crystal  system  functional  remark  result
bare Ru(0001)  reaction Hf(NMe2)4 → C8H23HfN4* + H* (by C-H scission; Hf(NMe2)4 = tetrakis(dimethylamido)hafnium) at a full inhibitor layer of (dimethylamino)trimethylsilane (bound by SiMe3(NMe2) → SiC5H14N* + ½ H2; 1.9 per nm²), less one molecule per cell,, 1.57 nm² cell, gas at 10 Pa  transition-state theory on r2SCAN+rVV10  not checked against measurements; an unconfirmed saddle; the inhibitors move aside, over an unknown barrier; with estimated vibrations  base-10 logarithm of the reverse rate coefficient in s⁻¹ at 250 °C 2.6; log10 of the reactive sticking probability at 250 °C 0.0
amorphous InGaZnO4 generated with a cooling rate of 270 K/ps  O atom (bonded to 1 In, 1 Ga and 1 Zn; 1.98 Å from the defect) at interstitial H (charge +1; as a hydroxyl; nearest metals Zn at 2.3 Å, In at 2.5 Å, Zn at 2.8 Å, In at 2.9 Å and Zn at 3.1 Å)  DFT-r2SCAN  such values missed their lab check; a learned potential made the glass  NQCC C_Q for ¹⁷O 4.82 MHz; asymmetry parameter η of the electric field gradient tensor 0.29
amorphous SiO2 with 4.1 OH/nm²  reaction [C4H12NSi]* + Ru(dmbd)(CO)3 → [C4H12NSi]Ru(dmbd)(CO)2* + CO (Ru(dmbd)(CO)3 = tricarbonyl(2,3-dimethylbutadiene)ruthenium) at a full inhibitor layer of bis(dimethylamino)dimethylsilane (bound by SiMe2(NMe2)2 + H* → SiC4H12N* + C2H7N; 2.1 per nm²), 1.45 nm² cell  optB88-vdW//r2SCAN+rVV10  not checked against measurements; an unconfirmed saddle; one patch of a glass that a learned potential made; the slab has a lower form  ETS relative to the separated reactants 0.84 eV; surface reaction barrier starting from the adsorbed state 1.86 eV
Si(100)-(2×1), with one Cl on each dimer atom  etch step (*Ge)SiCl3 → *GeCl + SiCl2(g) (SiCl2 leaving; once the site has reacted with 2 Cl2; Ge in place of two of the site's Si neighbours), 1.18 nm² cell  rev-vdW-DF2//r2SCAN+rVV10  r2SCAN+rVV10 missed its lab check on desorption; includes the strain of a crowded layer  reaction energy including product desorption 0.94 eV; desorption energy of the product molecule 0.17 eV
clean monoclinic HfO2(-111) surface  N atom (bonded to N and O) of intact adsorbed N2O, coverage 0.76 per nm²  PBEsol ΔSCF on r2SCAN+rVV10 geometries  not checked against measurements; less sure, as electrons probably drifted into a level that the hole pulls down  core-level N 1s binding-energy shift (relative to N bonded to N and O in gaseous N2O) -1.69 eV